Simulation summary

* (100) surface of HfF₄ with one extra HfF₄ unit, reaction HfCl2* + F* + HCl(g) → HfCl3* + HF(g) at the added Hf atom (originally bonded to 6 F), 1.52 nm² cell: RPBE//r²SCAN+rVV10 (remark: not checked against measurements) energy of reaction for ligand uptake -0.18 eV
* amorphous Al2O3 with 7.2 F per nm², reaction Al* + F* + CH3OH(g) → Al(OCH3)* + HF(g) at a top Al atom (originally bonded to 2 O and 2 F), 1.11 nm² cell: r²SCAN+rVV10 (remark: not checked against measurements; one patch of a glass that a learned potential made; the surface is metastable, as it has a lower form) energy of reaction for ligand uptake 0.09 eV
* 5-coordinate surface site on α-AlF₃(011̄2), reaction AlI* + F* + HI(g) → AlI2* + HF(g) at a top Al atom (originally bonded to 5 F), 1.92 nm² cell: HSE06-D3(BJ)//r²SCAN+rVV10 (remark: not checked against measurements; a state may be metastable) energy of reaction for ligand uptake 0.94 eV
* pristine amorphous HfO₂ surface, reaction Hf(acnac)* + Hacnac(g) → Hf(acnac)2* + H* (on O) (acnac = 4-iminopent-2-en-2-olate) at a top Hf atom (originally bonded to 5 O), 1.19 nm² cell: RPBE//r²SCAN+rVV10 (remark: not checked against measurements; a state may be metastable; one patch of a glass that a learned potential made) energy of reaction for ligand uptake 1.35 eV
* LaF3(0001), reaction La(HCOO)2* + F* + HCOOH(g) → La(HCOO)3* + HF(g) at a top La atom (originally bonded to 9 F), 1.33 nm² cell: r²SCAN+rVV10 (remark: not checked against measurements) energy of reaction for ligand uptake -0.04 eV
* ZrO₂(1̄11) (monoclinic, fluorinated surface, 18.0 F/nm²), reaction Zr* + F* + H2(g) → ZrH* + HF(g) at a top Zr atom (originally bonded to already come out onto the surface, 6.4 Å from its site, and has 6 F), in a rebuilt form of the surface, 1.33 nm² cell: r²SCAN+rVV10 (remark: not checked against measurements; includes a rearrangement of the surface; the surface has many rebuilt forms, and lower ones may exist; the surface is metastable, as it has a lower form) energy of reaction for ligand uptake 2.05 eV
* HfO₂(1̄11) (monoclinic, fluorinated surface, 18.3 F/nm²), reaction Hf(OCH3)3* + F* + Si(CH3)3(OCH3)(g) → Hf(OCH3)4* + SiF(CH3)3(g) at a top Hf atom (originally bonded to already come out onto the surface, 6.3 Å from its site, and has 6 F), in a rebuilt form of the surface, 1.31 nm² cell: RPBE//r²SCAN+rVV10 (remark: not checked against measurements; includes a rearrangement of the surface; the surface has many rebuilt forms, and lower ones may exist; the surface is metastable, as it has a lower form) energy of reaction for ligand uptake 0.14 eV
* amorphous HfF4, reaction Hf(C2H5)2* + F* + Zn(C2H5)2(g) → Hf(C2H5)3* + ZnF(C2H5)(g) at a top Hf atom (originally bonded to 6 F), 1.39 nm² cell: ωB97M-V//r²SCAN+rVV10 (remark: not checked against measurements; one site of one small amorphous model) energy of reaction for ligand uptake 1.58 eV
* bare (110) surface of rutile SnO₂, reaction Sn* + CH3OH(g) → Sn(OCH3)* + H* (on O) at a top Sn atom (originally bonded to 5 O), 1.29 nm² cell: RPBE//r²SCAN+rVV10 (remark: not checked against measurements; sensitive to the slab's thickness) energy of reaction for ligand uptake -0.99 eV
* ScF₃(100) at its fivefold site, reaction Sc* + F* + H(Me2amd)(g) → Sc(Me2amd)* + HF(g) (Me2amd = N,N'-dimethylacetamidinate) at a top Sc atom (originally bonded to 5 F), 1.62 nm² cell: ωB97M-V//r²SCAN+rVV10 (remark: not checked against measurements) energy of reaction for ligand uptake -0.25 eV
* β-ZrF₄(1̄11) slab, reaction Zr* + F* + SiCl4(g) → ZrCl* + SiFCl3(g) at a top Zr atom (originally bonded to 6 F), 1.80 nm² cell: RPBE//r²SCAN+rVV10 (remark: not checked against measurements) energy of reaction for ligand uptake -0.11 eV
* fluorinated wurtzite ZnO (101̄0) surface with an F coverage of 11.9 nm⁻², reaction Zn(NH2)* + F* + NH3(g) → Zn(NH2)2* + HF(g) at a top Zn atom (originally bonded to 4 F and 1 O), 1.34 nm² cell: ωB97M-V//r²SCAN+rVV10 (remark: not checked against measurements; the surface is metastable, as it has a lower form) energy of reaction for ligand uptake 0.33 eV